Simulation summary

the junction between ZnCdSe (Zn content 87.5%) and HgZnSe (Hg content 12.5%) on a (001) Zn₀.₈₇₅Cd₀.₁₂₅Se substrate was studied in HSE06 + SOC, where its conduction band offset (Hg₀.₁₂₅Zn₀.₈₇₅Se relative to Zn₀.₈₇₅Cd₀.₁₂₅Se) equals -0.180 eV, its valence band offset (Zn₀.₈₇₅Cd₀.₁₂₅Se relative to Hg₀.₁₂₅Zn₀.₈₇₅Se) equals -0.108 eV, its calculated band gap of Zn₀.₈₇₅Cd₀.₁₂₅Se equals 2.14 eV and its calculated band gap of Hg₀.₁₂₅Zn₀.₈₇₅Se equals 1.85 eV.
the junction between GaAs and Al₀.₆₈₇₅Ga₀.₃₁₂₅As₀.₆₈₇₅P₀.₃₁₂₅ on a (001) GaAs substrate was studied in HSE06 + SOC, where its conduction band offset (Al₀.₆₈₇₅Ga₀.₃₁₂₅As₀.₆₈₇₅P₀.₃₁₂₅ relative to GaAs) equals 0.102 eV, its valence band offset (GaAs relative to Al₀.₆₈₇₅Ga₀.₃₁₂₅As₀.₆₈₇₅P₀.₃₁₂₅) equals 0.494 eV, its calculated band gap of GaAs equals 1.30 eV and its calculated band gap of Al₀.₆₈₇₅Ga₀.₃₁₂₅As₀.₆₈₇₅P₀.₃₁₂₅ equals 1.90 eV.
the junction between GaAsSb (Sb content 87.5%) and GaAsSb (Sb content 68.75%) on a (001) GaAs₀.₁₂₅Sb₀.₈₇₅ substrate was studied in HSE06 + SOC, where its conduction band offset (GaAs₀.₃₁₂₅Sb₀.₆₈₇₅ relative to GaAs₀.₁₂₅Sb₀.₈₇₅) equals -0.162 eV, its valence band offset (GaAs₀.₁₂₅Sb₀.₈₇₅ relative to GaAs₀.₃₁₂₅Sb₀.₆₈₇₅) equals 0.0207 eV, its calculated band gap of GaAs₀.₁₂₅Sb₀.₈₇₅ equals 0.570 eV and its calculated band gap of GaAs₀.₃₁₂₅Sb₀.₆₈₇₅ equals 0.429 eV.
the junction between AlAsSb (Sb content 6.25%) and AlAsSb (Sb content 37.5%) on a (001) AlAs₀.₈₁₂₅Sb₀.₁₈₇₅ substrate was studied in HSE06 + SOC, where its conduction band offset (AlAs₀.₆₂₅Sb₀.₃₇₅ relative to AlAs₀.₉₃₇₅Sb₀.₀₆₂₅) equals 0.105 eV, its valence band offset (AlAs₀.₉₃₇₅Sb₀.₀₆₂₅ relative to AlAs₀.₆₂₅Sb₀.₃₇₅) equals -0.430 eV, its calculated band gap of AlAs₀.₉₃₇₅Sb₀.₀₆₂₅ equals 1.77 eV and its calculated band gap of AlAs₀.₆₂₅Sb₀.₃₇₅ equals 1.44 eV.
Within HSE06 + SOC, the junction between GaP and GaAs on a (001) GaAs₀.₇₅P₀.₂₅ substrate is found to have a conduction band offset (GaAs relative to GaP) of -0.00182 eV, a valence band offset (GaP relative to GaAs) of -0.392 eV, a calculated band gap of GaP of 1.76 eV and a calculated band gap of GaAs of 1.36 eV.
Within a dielectric-dependent hybrid + SOC, the junction between K₀.₅Ag₀.₅NbO₃ and BiScO₃ on a (001) AgNbO₃ substrate (remark: this method failed a lab check: barrier for electrons) is found to have a conduction band offset (BiScO₃ relative to K₀.₅Ag₀.₅NbO₃) of 1.57 eV.
Within HSE06 + SOC, the junction between InGaN (In content 6.25%) and AlGaN (Al content 37.5%) on a (0001) GaN substrate is found to have a conduction band offset (Al₀.₃₇₅Ga₀.₆₂₅N relative to In₀.₀₆₂₅Ga₀.₉₃₇₅N) of 0.604 eV, a calculated band gap of In₀.₀₆₂₅Ga₀.₉₃₇₅N of 2.96 eV and a calculated band gap of Al₀.₃₇₅Ga₀.₆₂₅N of 3.88 eV.
Within HSE06 + SOC, the junction between In₀.₆₈₇₅Ga₀.₃₁₂₅As₀.₄₃₇₅P₀.₅₆₂₅ and In₀.₆₂₅Ga₀.₃₇₅As₀.₈₁₂₅P₀.₁₈₇₅ on a (001) InP substrate is found to have a conduction band offset (In₀.₆₂₅Ga₀.₃₇₅As₀.₈₁₂₅P₀.₁₈₇₅ relative to In₀.₆₈₇₅Ga₀.₃₁₂₅As₀.₄₃₇₅P₀.₅₆₂₅) of -0.149 eV, a valence band offset (In₀.₆₈₇₅Ga₀.₃₁₂₅As₀.₄₃₇₅P₀.₅₆₂₅ relative to In₀.₆₂₅Ga₀.₃₇₅As₀.₈₁₂₅P₀.₁₈₇₅) of -0.120 eV, a calculated band gap of In₀.₆₈₇₅Ga₀.₃₁₂₅As₀.₄₃₇₅P₀.₅₆₂₅ of 0.994 eV and a calculated band gap of In₀.₆₂₅Ga₀.₃₇₅As₀.₈₁₂₅P₀.₁₈₇₅ of 0.725 eV.
the junction between Cd₀.₆₂₅Mg₀.₃₇₅S₀.₄₃₇₅Te₀.₅₆₂₅ and HgZnSe (Hg content 68.75%) on a (001) GaSb substrate was studied in HSE06 + SOC, where its conduction band offset (Hg₀.₆₈₇₅Zn₀.₃₁₂₅Se relative to Cd₀.₆₂₅Mg₀.₃₇₅S₀.₄₃₇₅Te₀.₅₆₂₅) equals -1.31 eV, its valence band offset (Cd₀.₆₂₅Mg₀.₃₇₅S₀.₄₃₇₅Te₀.₅₆₂₅ relative to Hg₀.₆₈₇₅Zn₀.₃₁₂₅Se) equals -0.153 eV, its calculated band gap of Cd₀.₆₂₅Mg₀.₃₇₅S₀.₄₃₇₅Te₀.₅₆₂₅ equals 1.77 eV and its calculated band gap of Hg₀.₆₈₇₅Zn₀.₃₁₂₅Se equals 0.301 eV.
the junction between InAlAs (In content 50%) and In₀.₅Al₀.₅As₀.₉₃₇₅Sb₀.₀₆₂₅ on a (001) InP substrate was studied in HSE06 + SOC, where its conduction band offset (In₀.₅Al₀.₅As₀.₉₃₇₅Sb₀.₀₆₂₅ relative to In₀.₅Al₀.₅As) equals -0.0468 eV, its valence band offset (In₀.₅Al₀.₅As relative to In₀.₅Al₀.₅As₀.₉₃₇₅Sb₀.₀₆₂₅) equals -0.116 eV, its calculated band gap of In₀.₅Al₀.₅As equals 1.43 eV and its calculated band gap of In₀.₅Al₀.₅As₀.₉₃₇₅Sb₀.₀₆₂₅ equals 1.27 eV.
Within HSE06 + SOC, the junction between GaSb and AlGaSb (Al content 50%) on a (001) GaSb substrate is found to have a conduction band offset (Al₀.₅Ga₀.₅Sb relative to GaSb) of 0.371 eV, a valence band offset (GaSb relative to Al₀.₅Ga₀.₅Sb) of 0.224 eV, a calculated band gap of GaSb of 0.589 eV and a calculated band gap of Al₀.₅Ga₀.₅Sb of 1.18 eV.
Within HSE06 + SOC, In0.8125Ga0.1875As0.375P0.625/In0.6875Ga0.3125As0.5P0.5 on InP(001) is found to have a conduction band offset (In₀.₆₈₇₅Ga₀.₃₁₂₅As₀.₅P₀.₅ relative to In₀.₈₁₂₅Ga₀.₁₈₇₅As₀.₃₇₅P₀.₆₂₅) of -0.0389 eV, a valence band offset (In₀.₈₁₂₅Ga₀.₁₈₇₅As₀.₃₇₅P₀.₆₂₅ relative to In₀.₆₈₇₅Ga₀.₃₁₂₅As₀.₅P₀.₅) of -0.0704 eV, a calculated band gap of In₀.₈₁₂₅Ga₀.₁₈₇₅As₀.₃₇₅P₀.₆₂₅ of 1.05 eV and a calculated band gap of In₀.₆₈₇₅Ga₀.₃₁₂₅As₀.₅P₀.₅ of 0.945 eV.
Ge0.875Sn0.125/Si0.0625Ge0.84375Sn0.09375 on Ge(001) was studied in HSE06 + SOC, where its conduction band offset (Si₀.₀₆₂₅Ge₀.₈₄₃₇₅Sn₀.₀₉₃₇₅ relative to Ge₀.₈₇₅Sn₀.₁₂₅) equals 0.0558 eV, its valence band offset (Ge₀.₈₇₅Sn₀.₁₂₅ relative to Si₀.₀₆₂₅Ge₀.₈₄₃₇₅Sn₀.₀₉₃₇₅) equals 0.104 eV and its calculated band gap of Si₀.₀₆₂₅Ge₀.₈₄₃₇₅Sn₀.₀₉₃₇₅ equals 0.543 eV.
Within HSE06 + SOC, the junction between InGaAs (In content 68.75%) and CdSSe (Se content 62.5%) on a (110) InP substrate (remark: this method failed a lab check: barrier for electrons) is found to have a conduction band offset (CdS₀.₃₇₅Se₀.₆₂₅ relative to In₀.₆₈₇₅Ga₀.₃₁₂₅As) of 0.0877 eV.
the junction between SiGe (Ge content 50%) and SiSn (Sn content 9.375%) on a (001) Si₀.₅Ge₀.₅ substrate was studied in HSE06 + SOC, where its conduction band offset (Si₀.₉₀₆₂₅Sn₀.₀₉₃₇₅ relative to Si₀.₅Ge₀.₅) equals -0.250 eV, its valence band offset (Si₀.₅Ge₀.₅ relative to Si₀.₉₀₆₂₅Sn₀.₀₉₃₇₅) equals 0.121 eV, its calculated band gap of Si₀.₅Ge₀.₅ equals 0.968 eV and its calculated band gap of Si₀.₉₀₆₂₅Sn₀.₀₉₃₇₅ equals 0.839 eV.
Within a dielectric-dependent hybrid + SOC, the junction between BiGaO₃ and KTaO₃ on a (001) SrTiO₃ substrate (remark: this method failed a lab check: barrier for electrons) is found to have a conduction band offset (KTaO₃ relative to BiGaO₃) of -0.277 eV.
Within HSE06 + SOC, the junction between MgSe and MgSSe (Se content 18.75%) on a (001) InP substrate is found to have a conduction band offset (MgS₀.₈₁₂₅Se₀.₁₈₇₅ relative to MgSe) of 0.0946 eV, a valence band offset (MgSe relative to MgS₀.₈₁₂₅Se₀.₁₈₇₅) of 0.360 eV, a calculated band gap of MgSe of 3.52 eV and a calculated band gap of MgS₀.₈₁₂₅Se₀.₁₈₇₅ of 3.98 eV.
the junction between AlGaAs (Al content 6.25%) and Al₀.₂₅Ga₀.₇₅As₀.₈₁₂₅Sb₀.₁₈₇₅ on a (001) GaAs substrate was studied in HSE06 + SOC, where its conduction band offset (Al₀.₂₅Ga₀.₇₅As₀.₈₁₂₅Sb₀.₁₈₇₅ relative to Al₀.₀₆₂₅Ga₀.₉₃₇₅As) equals 0.192 eV, its valence band offset (Al₀.₀₆₂₅Ga₀.₉₃₇₅As relative to Al₀.₂₅Ga₀.₇₅As₀.₈₁₂₅Sb₀.₁₈₇₅) equals -0.197 eV, its calculated band gap of Al₀.₀₆₂₅Ga₀.₉₃₇₅As equals 1.37 eV and its calculated band gap of Al₀.₂₅Ga₀.₇₅As₀.₈₁₂₅Sb₀.₁₈₇₅ equals 1.37 eV.
Within HSE06 + SOC, the junction between InAsSb (Sb content 18.75%) and In₀.₃₁₂₅Al₀.₆₈₇₅As₀.₅Sb₀.₅ on a (001) GaSb substrate is found to have a conduction band offset (In₀.₃₁₂₅Al₀.₆₈₇₅As₀.₅Sb₀.₅ relative to InAs₀.₈₁₂₅Sb₀.₁₈₇₅) of 1.05 eV, a valence band offset (InAs₀.₈₁₂₅Sb₀.₁₈₇₅ relative to In₀.₃₁₂₅Al₀.₆₈₇₅As₀.₅Sb₀.₅) of 0.120 eV, a calculated band gap of InAs₀.₈₁₂₅Sb₀.₁₈₇₅ of 0.111 eV and a calculated band gap of In₀.₃₁₂₅Al₀.₆₈₇₅As₀.₅Sb₀.₅ of 1.28 eV.
Within HSE06 + SOC, In0.0625Ga0.9375Sb/In0.3125Al0.6875Sb on In0.375Al0.625Sb(001) is found to have a conduction band offset (In₀.₃₁₂₅Al₀.₆₈₇₅Sb relative to In₀.₀₆₂₅Ga₀.₉₃₇₅Sb) of 0.780 eV, a valence band offset (In₀.₀₆₂₅Ga₀.₉₃₇₅Sb relative to In₀.₃₁₂₅Al₀.₆₈₇₅Sb) of 0.395 eV, a calculated band gap of In₀.₀₆₂₅Ga₀.₉₃₇₅Sb of 0.126 eV and a calculated band gap of In₀.₃₁₂₅Al₀.₆₈₇₅Sb of 1.30 eV.
Within HSE06 + SOC, the junction between In₀.₁₂₅Ga₀.₈₇₅P₀.₇₅Sb₀.₂₅ and InGaP (In content 50%) on a (001) AlAs substrate is found to have a conduction band offset (In₀.₅Ga₀.₅P relative to In₀.₁₂₅Ga₀.₈₇₅P₀.₇₅Sb₀.₂₅) of -0.138 eV, a valence band offset (In₀.₁₂₅Ga₀.₈₇₅P₀.₇₅Sb₀.₂₅ relative to In₀.₅Ga₀.₅P) of 0.584 eV, a calculated band gap of In₀.₁₂₅Ga₀.₈₇₅P₀.₇₅Sb₀.₂₅ of 1.48 eV and a calculated band gap of In₀.₅Ga₀.₅P of 1.93 eV.
Within HSE06 + SOC, the junction between InAlAs (In content 50%) and In₀.₅Al₀.₅As₀.₆₂₅Sb₀.₃₇₅ on a (001) In₀.₅Al₀.₅As₀.₆₂₅Sb₀.₃₇₅ substrate is found to have a conduction band offset (In₀.₅Al₀.₅As₀.₆₂₅Sb₀.₃₇₅ relative to In₀.₅Al₀.₅As) of 0.160 eV, a valence band offset (In₀.₅Al₀.₅As relative to In₀.₅Al₀.₅As₀.₆₂₅Sb₀.₃₇₅) of -0.216 eV, a calculated band gap of In₀.₅Al₀.₅As of 1.10 eV and a calculated band gap of In₀.₅Al₀.₅As₀.₆₂₅Sb₀.₃₇₅ of 1.05 eV.
Within HSE06 + SOC, the junction between GaN and AlGaN (Al content 31.25%) on a (10−10) Al₀.₅Ga₀.₅N substrate is found to have a conduction band offset (Al₀.₃₁₂₅Ga₀.₆₈₇₅N relative to GaN) of 0.315 eV, a calculated band gap of GaN of 3.38 eV and a calculated band gap of Al₀.₃₁₂₅Ga₀.₆₈₇₅N of 3.97 eV.
Within a dielectric-dependent hybrid + SOC, the junction between β-(Al₀.₃₇₅Ga₀.₆₂₅)₂O₃ and β-AlIn₀.₂₅Ga₀.₇₅O₃ on a (001) β-Ga₂O₃ substrate is found to have a conduction band offset (β-AlIn0.25Ga0.75O3 relative to β-(Al0.375Ga0.625)2O3) of -0.103 eV, a calculated band gap of β-(Al0.375Ga0.625)2O3 of 5.71 eV and a calculated band gap of β-AlIn₀.₂₅Ga₀.₇₅O₃ of 5.71 eV.